DFT results

SrMo4O12 (Im-3m)
functional: r2SCAN+U
reflectance dip wavelength: 670 nm
R_min at the reflectivity dip: 1 %

Ti6TaIr5 (Cmmm)
functional: r2SCAN
Ti–Ir nearest-neighbor distance: 2.66 Å
Ti–Ta nearest-neighbor distance: 2.69 Å

Ge7Si9 (P1, triclinic)
functional: r2SCAN
mean Bader basin volume V_Bader of Ge: 22.8 Å^3
mean Bader basin volume V_Bader of Si: 19.9 Å^3

AgGaLa2 (Fm-3m, cubic)
functional: r2SCAN
La atomic magnetic moment μ(La): 0.07 μB

CrIr2Ta (I4/mmm, tetragonal)
functional: r2SCAN
net magnetic moment μ: 0.00 μB/atom

Ag4Al3Ga2 (P3m1, trigonal)
functional: r2SCAN
Ag–Ga nearest-neighbor distance: 2.66 Å
Ag–Al nearest-neighbor distance: 2.75 Å
Ga–Al nearest-neighbor distance: 2.80 Å

Br4LiNa3 (Cmmm, orthorhombic)
functional: r2SCAN+rVV10
DOS effective mass md* of the conduction band: 0.33 mₑ
Nc at room temperature: 4.9e+18 cm^-3
energy difference between the first and second conduction bands: 1.38 eV
hole effective mass: 2.2 mₑ
hole DOS mass mdh: 5.7 mₑ
effective density of states for holes at room temperature: 3.4e+20 cm^-3

RuCuZn6 (Cmmm)
functional: r2SCAN
elastic stiffness constant C11: 144 GPa
elastic stiffness constant C12: 117 GPa
elastic stiffness constant C13: 131 GPa
elastic stiffness constant C22: 211 GPa
elastic stiffness constant C23: 52.4 GPa
elastic stiffness constant C33: 211 GPa

F5RhZn (C2/c, monoclinic)
functional: r2SCAN
mass per unit volume: 4.97 g cm⁻³

Ag2PbSnCl6 (R3)
functional: r2SCAN+rVV10
conduction-band effective mass: 1.60 mₑ

AgBr4Pd (C2/c, monoclinic)
functional: r2SCAN+rVV10 shifted to the HSE06 gap
RI (long-wavelength limit): 3.06
optical dielectric constant: 9.38
optical constant n at 589 nm: 2.45
long-wavelength Δn: 0.335
589 nm birefringence: 1.248
direct-transition absorption onset at α = 1 × 10⁴ cm⁻¹: 1.16 eV

Cl2F4K2Mo (C2/m, monoclinic)
functional: HSE06
calculated band-gap energy: 2.52 eV

Ag2F6Se (C2/m, monoclinic)
functional: r2SCAN
effective electron mass in the b direction: 0.79 mₑ
effective electron mass at 2° to the c direction: 1.5 mₑ
me* at 2° from the (100) plane normal: 2.6 mₑ

Ag2Au9In (P4/mmm, tetragonal)
functional: r2SCAN
Ag–Au nearest-neighbor distance: 2.90 Å
shortest Au–Au distance: 2.90 Å
Au–In nearest-neighbor distance: 2.94 Å

Cr2In5Ti4 (P2/m, monoclinic)
functional: r2SCAN
maximum integrated spin magnetization within an atomic sphere: 2.58 μB

Pr(NO3)3·6H2O (P-1)
functional: r2SCAN+rVV10 shifted to the HSE06 gap
RI (long-wavelength limit): 1.57
optical dielectric constant: 2.47
optical constant n at 589 nm: 1.59
long-wavelength Δn: 0.118
589 nm birefringence: 0.125
Abbe number (νd): 48
measured: refractive index 1.476 (at 589 nm, least principal value)

C11H9ClN2O2 (P-1, triclinic)
functional: r2SCAN+rVV10
shear modulus μ: 5.4 GPa
Young's modulus: 14.2 GPa
transverse contraction ratio: 0.32
mass per unit volume: 1.55 g cm⁻³
bulk modulus B: 11.6 GPa
universal elastic anisotropy (AU): 9.4

Bi3PdSr (Pmn21, orthorhombic)
functional: r2SCAN+rVV10
bare Drude plasma energy: 3.66 eV
minimum unscreened plasma energy over polarizations: 3.54 eV
lowest plasmon energy ħω_pl: 11.40 eV
−ε′/ε″ (633 nm): 0.11
opaque-surface solar absorptance α_sol: 41 %
VLT (10 nm film): 26 %

CrLuO6Sr3 (R-3c, rhombohedral)
functional: HSE06
calculated band-gap energy: 4.79 eV

C9H6N2O (P-1, triclinic)
functional: HSE06
calculated band-gap energy: 4.26 eV

Ba4O12Ru3Sr (P63mc, hexagonal)
functional: r2SCAN
Ru–O nearest-neighbor distance: 1.87 Å
Sr–O nearest-neighbor distance: 2.36 Å
Ba–O nearest-neighbor distance: 2.81 Å

MgNbO6Ta (P21212, orthorhombic)
functional: r2SCAN
Nb–O nearest-neighbor distance: 1.80 Å
Ta–O nearest-neighbor distance: 1.82 Å
Mg–O nearest-neighbor distance: 2.06 Å

LaNa2Te4Y (P2/m, monoclinic)
functional: r2SCAN+rVV10
average volume per atom: 32.7 Å^3/atom

AcLa2S3 (Immm, orthorhombic)
functional: r2SCAN+rVV10
La–S nearest-neighbor distance: 2.94 Å
Ac–S nearest-neighbor distance: 2.97 Å

HfTaW4 (F-43m, cubic)
functional: r2SCAN
electric field gradient Vzz at Hf: 0.00 ×10²¹ V/m²
electric field gradient Vzz at Ta: 0.00 ×10²¹ V/m²
electric field gradient Vzz at W: -17.6 ×10²¹ V/m²
EFG asymmetry parameter η at the W site: 0.00

Cu3Pt2Zn (Cmmm, orthorhombic)
functional: r2SCAN
interband ε2 averaged over 800–2500 nm: 31

I2Se2Th (C2/m, monoclinic)
functional: r2SCAN+rVV10
elastic stiffness constant C11: 26.8 GPa
elastic stiffness constant C12: 14.6 GPa
elastic stiffness constant C13: 4.8 GPa
elastic stiffness constant C22: 37.4 GPa
elastic stiffness constant C23: 10.0 GPa
elastic stiffness constant C33: 18.8 GPa

HgRbSe (Pmm2, orthorhombic)
functional: r2SCAN + spin-orbit coupling
spin splitting ΔEVB: 8 meV
k-linear spin-splitting coefficient of the valence band: 0.14 eV Å
conduction-band spin splitting: 8 meV
SOC-induced spin-splitting parameter α (conduction band): 0.31 eV Å

AgBaF6Ir (P312, trigonal)
functional: r2SCAN shifted to the HSE06 gap
direct-transition absorption onset at α = 1 × 10⁴ cm⁻¹: 4.33 eV
calculated E_onset − Eg: 0.54 eV
direct-transition absorption onset at α = 10 × 10⁴ cm⁻¹: 5.81 eV
absorption coefficient at 589 nm from direct transitions: 0.00 per μm
photovoltaic efficiency limit of a 0.5 μm film from direct optical transitions: 0.0 %

Fr2S4Zn3 (Ibam, orthorhombic)
functional: r2SCAN+rVV10
Zn–S nearest-neighbor distance: 2.32 Å
Fr–S nearest-neighbor distance: 3.58 Å

As2Ni7Sb2Zn (I4/mmm, tetragonal)
functional: r2SCAN
bare Drude plasma energy: 3.98 eV
minimum unscreened plasma energy over polarizations: 2.57 eV
lowest plasmon energy ħω_pl: 16.95 eV
−ε′/ε″ (633 nm): 0.47
opaque-surface solar absorptance α_sol: 33 %
VLT (10 nm film): 24 %

Cs3Er2PmS6 (C2/m, monoclinic)
functional: r2SCAN+rVV10
remark: 4f levels left out
calculated band-gap energy: 2.40 eV